Computed values

crystal & symmetry & system & method & result \\
\hline
Rb$_2$KPdCl$_5$F & Cm & - & GGA-PBEsol & lowest Γ-point phonon frequency excluding acoustic modes (imaginary reported as negative) 15.72 cm⁻¹ \\
ScInSe$_2$ & P6$_3$/mmc & - & HSE & lowest Γ-point phonon frequency excluding acoustic modes (imaginary reported as negative) 36.02 cm⁻¹ \\
AgMn$_2$InTe$_4$ & I$\bar{4}$2m & +1.5% (001) biaxial strain & HSE & lowest Γ-point phonon frequency excluding acoustic modes (imaginary reported as negative) 40.15 cm⁻¹ \\
WAlO$_4$ & Cmmm & +1% (001) biaxial strain & r²SCAN & lowest Γ-point phonon frequency excluding acoustic modes (imaginary reported as negative) 170.9 cm⁻¹ \\
In$_4$Al$_2$AsPSb$_4$ & C2 & at 1 GPa & HSE & lowest Γ-point phonon frequency excluding acoustic modes (imaginary reported as negative) 42.03 cm⁻¹ \\
RhPd3Zn4 & P4/mmm & - & HSE & lowest Γ-point phonon frequency excluding acoustic modes (imaginary reported as negative) 87.19 cm⁻¹ \\
Hf$_2$Ti$_2$Al$_3$ & P6/mmm & - & GGA-PBEsol & lowest Γ-point phonon frequency excluding acoustic modes (imaginary reported as negative) 101.6 cm⁻¹; phonon-limited in-plane resistivity ρ$_{ab}$ at 300 K 43.66 uOhm cm; phonon-induced electrical resistivity in the c direction at 300 K 14.96 uOhm cm; electron-phonon coupling constant λ 0.255; electronic mean free path at T = 300 K 7.723 nm \\
HfCuGa$_2$ & P4/mmm & - & PET-OMAD-S (machine-learned potential) & lowest Γ-point phonon frequency excluding acoustic modes (imaginary reported as negative) 94.96 cm⁻¹ \\